DFT results

Within HSE06, Pb2Li6O5 (space group C2/m, no. 12) is found to have a theoretical least direct gap of 3.88 eV.